DFT results

crystal  system  functional  remark  initial-state In 1s core-level binding energy shift relative to the In average in the defect-free film [eV]  initial-state chemical shift of the In 1s XPS binding energy from the same atom's defect-free value [eV]
a-In-Ga-O (cation ratio In:Ga = 2:1)  In atom (with a share of the trapped electrons; neighbours O at 2.18, 2.24, 2.25 and 2.36 Å; nearest metal In at 3.08 Å; 1.6 Å from the defect) at an O vacancy holding one H (charge -1; as H on metal; the missing O was bonded to 2 In and 2 Ga; nearest metals In at 1.6 Å, In at 2.0 Å, Ga at 2.2 Å, Ga at 3.0 Å and Ga at 3.3 Å)  r2SCAN  not checked against measurements; a learned potential made the glass; it may ionize in a larger cell; metals trap two of the electrons, and in HSE06 such forms are almost never as stable as charge +1; includes a lasting rearrangement of the glass; without the cell's charged background, about 0.2 eV higher per unit of positive charge; with the core hole its sign may differ  0.03  0.12
a-In-Ga-O (cation ratio In:Ga = 1:1)  In atom (bonded to 5 O; to 6 O without the defect; 2.27 Å from the defect) at an O vacancy (charge +2; the missing O was bonded to 2 In and 1 Ga; nearest metals In at 1.9 Å, In at 2.3 Å, Ga at 2.6 Å, Ga at 3.1 Å and In at 3.2 Å)  r2SCAN  not checked against measurements; a learned potential made the glass; without the cell's charged background, about 0.2 eV higher per unit of positive charge; with the core hole its sign may differ  0.59  0.29